Calculated properties

Y2Au6Al3 intermetallic [R-3c] by r2SCAN → field gradient Vzz (Au) 9.87 ×10²¹ V/m², field gradient's asymmetry (Au) 0.73, quadrupole coupling size (Au) 130 MHz, highest NQR line (Au) 70.8 MHz
AuSbSe [Cm] by r2SCAN+rVV10 → field gradient Vzz (Au) 27.0 ×10²¹ V/m², field gradient's asymmetry (Au) 0.01, quadrupole coupling size (Au) 357 MHz, highest NQR line (Au) 179 MHz
SnSb4Te7 [P-3m1] by r2SCAN+rVV10 → field gradient Vzz (Sn) 0.39 ×10²¹ V/m²
V6IrGa intermetallic [Amm2] by r2SCAN → field gradient Vzz (Ir) -9.94 ×10²¹ V/m², field gradient's asymmetry (Ir) 0.16, quadrupole coupling size (Ir) 196 MHz, highest NQR line (Ir) 98.5 MHz
Sr3Au2Zn4 [C2/m] by r2SCAN → field gradient Vzz (Au) 26.9 ×10²¹ V/m², field gradient's asymmetry (Au) 0.17, quadrupole coupling size (Au) 356 MHz, highest NQR line (Au) 179 MHz
MgAu4Al3 intermetallic [I4/mmm] by r2SCAN → field gradient Vzz (Au) -2.24 ×10²¹ V/m², field gradient's asymmetry (Au) 0.91
ZrAu2 intermetallic [I4/mmm] by r2SCAN → field gradient Vzz (Zr) 0.01 ×10²¹ V/m², field gradient Vzz (Au) -3.89 ×10²¹ V/m², field gradient's asymmetry (Au) 0.00, quadrupole coupling size (Au) 51.4 MHz, highest NQR line (Au) 25.7 MHz
BaPt2In2 intermetallic [P4/nmm] by r2SCAN → field gradient Vzz (Ba) -0.10 ×10²¹ V/m², quadrupole coupling size (Ba) 0.560 MHz, highest NQR line (Ba) 0.280 MHz
Ca3Pt2Au intermetallic [Cmmm] by r2SCAN → field gradient Vzz (Pt) 2.26 ×10²¹ V/m², field gradient's asymmetry (Pt) 0.83, field gradient Vzz (Au) -1.47 ×10²¹ V/m², field gradient's asymmetry (Au) 0.40, quadrupole coupling size (Au) 19.4 MHz, highest NQR line (Au) 9.95 MHz
La8RhPd2 intermetallic [C2/m] by r2SCAN → field gradient Vzz (Rh) -9.74 ×10²¹ V/m², field gradient's asymmetry (Rh) 0.39, field gradient Vzz (Pd) 9.39 ×10²¹ V/m², field gradient's asymmetry (Pd) 0.42, quadrupole coupling size (Pd) 150 MHz, highest NQR line (Pd) 43.6 MHz
Ba8CuAu3 intermetallic [R-3m] by r2SCAN+rVV10 → field gradient Vzz (Au) 2.68 ×10²¹ V/m², field gradient's asymmetry (Au) 0.05, quadrupole coupling size (Au) 35.5 MHz, highest NQR line (Au) 17.7 MHz
Ca2MnIr4Ga3 intermetallic [P-4m2] by r2SCAN → field gradient Vzz (Mn) 0.38 ×10²¹ V/m²
Pd2CuAu2 [C2/m] by r2SCAN → field gradient Vzz (Au) 2.14 ×10²¹ V/m², field gradient's asymmetry (Au) 0.05, quadrupole coupling size (Au) 28.3 MHz, highest NQR line (Au) 14.1 MHz
Zr2Ni5Ir [Pbam] by r2SCAN → field gradient Vzz (Ir) -15.7 ×10²¹ V/m², field gradient's asymmetry (Ir) 0.20
Co5RhPt2 intermetallic [I4mm] by r2SCAN → field gradient Vzz (Pt) 4.25 ×10²¹ V/m², field gradient's asymmetry (Pt) 0.79
HgH2P4O12 [P21/c] by r2SCAN → field gradient Vzz (Hg) 19.8 ×10²¹ V/m², field gradient's asymmetry (Hg) 0.34, quadrupole coupling size (Hg) 185 MHz, highest NQR line (Hg) 94.4 MHz
SrPtZnSi2 [I-4m2] by r2SCAN → field gradient Vzz (Sr) -0.18 ×10²¹ V/m², field gradient Vzz (Pt) -5.93 ×10²¹ V/m², field gradient's asymmetry (Pt) 0.00
LuPt2Si2 [I4/mmm] by r2SCAN → field gradient Vzz (Pt) -3.66 ×10²¹ V/m², field gradient's asymmetry (Pt) 0.00
strontium calcium phosphide Sr2Ca6P [Fm-3m] by r2SCAN → field gradient Vzz (Sr) 0.00 ×10²¹ V/m², field gradient Vzz (Ca) -2.79 ×10²¹ V/m², field gradient's asymmetry (Ca) 0.00, quadrupole coupling size (Ca) 2.75 MHz, highest NQR line (Ca) 0.589 MHz, field gradient Vzz (P) 0.00 ×10²¹ V/m²
Pd6PtZn5 intermetallic [Immm] by r2SCAN → field gradient Vzz (Pt) -4.51 ×10²¹ V/m², field gradient's asymmetry (Pt) 0.59
CrPt2Cu [I4/mmm] by r2SCAN → field gradient Vzz (Cr) 1.17 ×10²¹ V/m², field gradient Vzz (Pt) 11.6 ×10²¹ V/m², field gradient's asymmetry (Pt) 0.10
Sr6RhIr [C2/m] by r2SCAN+rVV10 → field gradient Vzz (Ir) 2.71 ×10²¹ V/m², field gradient's asymmetry (Ir) 0.45, quadrupole coupling size (Ir) 53.4 MHz, highest NQR line (Ir) 27.6 MHz
rubidium gold vanadium sulfide Rb2AuVS4 [Fddd] by r2SCAN+rVV10 → field gradient Vzz (Au) -14.5 ×10²¹ V/m², field gradient's asymmetry (Au) 0.12
Ni2RhIr2 intermetallic [C2/m] by r2SCAN → field gradient Vzz (Ir) 2.93 ×10²¹ V/m², field gradient's asymmetry (Ir) 0.91, quadrupole coupling size (Ir) 57.8 MHz, highest NQR line (Ir) 32.6 MHz
IrPt2Zn5 intermetallic [I4/mmm] by r2SCAN → field gradient Vzz (Ir) -10.4 ×10²¹ V/m², field gradient's asymmetry (Ir) 0.00, quadrupole coupling size (Ir) 205 MHz, highest NQR line (Ir) 102 MHz, field gradient Vzz (Pt) -7.21 ×10²¹ V/m², field gradient's asymmetry (Pt) 0.00
strontium gold scandium selenide SrAuScSe3 [Cmcm] by r2SCAN → field gradient Vzz (Au) 11.2 ×10²¹ V/m², field gradient's asymmetry (Au) 0.88
TiCuAu2 intermetallic [Pmmn] by r2SCAN → field gradient Vzz (Au) 6.42 ×10²¹ V/m², field gradient's asymmetry (Au) 0.10, quadrupole coupling size (Au) 84.9 MHz, highest NQR line (Au) 42.5 MHz
magnesium platinum germanide Mg3Pt2Ge2 [Pbcm] by r2SCAN → field gradient Vzz (Pt) 18.1 ×10²¹ V/m², field gradient's asymmetry (Pt) 0.62
Ba2Sr2Pt intermetallic [C2/m] by r2SCAN+rVV10 → field gradient Vzz (Pt) -3.97 ×10²¹ V/m², field gradient's asymmetry (Pt) 0.98
silver gold fluoride Ag3AuF8 [C222] by r2SCAN → field gradient Vzz (Au) -29.8 ×10²¹ V/m², field gradient's asymmetry (Au) 0.08, quadrupole coupling size (Au) 395 MHz, highest NQR line (Au) 198 MHz
calcium copper gold phosphide Ca2CuAuP2 [P-6m2] by r2SCAN → field gradient Vzz (Au) 60.5 ×10²¹ V/m², field gradient's asymmetry (Au) 0.00, quadrupole coupling size (Au) 800 MHz, highest NQR line (Au) 400 MHz
CoPd6Au intermetallic [P4/mmm] by r2SCAN → field gradient Vzz (Au) 1.26 ×10²¹ V/m², field gradient's asymmetry (Au) 0.00